Computed values

[PBEsol] BaCo2F6 in P-31m, (11-20) surface, 10.6 Å film: largest on-site spin moment = 2.584 μB
[HISS] CuMnBiSe₃ in P2₁/m (remark: not the ground state): largest on-site spin moment = 4.596 μB